DFT results

CaIrZnAl (C2/m) | r²SCAN | density of states at the Fermi energy including spin-orbit interaction: 0.49 per eV per atom | atomisation energy per atom including spin-orbit effects: 3.96 eV atom⁻¹
Mg2HfPd2 (Cmmm) | r²SCAN | density of states at the Fermi energy including spin-orbit interaction: 0.47 per eV per atom
Sc2MgAg2Au2In (P-4m2) | r²SCAN | density of states at the Fermi energy including spin-orbit interaction: 0.46 per eV per atom
Pd4PtBi (C2/m) | r²SCAN | density of states at the Fermi energy including spin-orbit interaction: 0.57 per eV per atom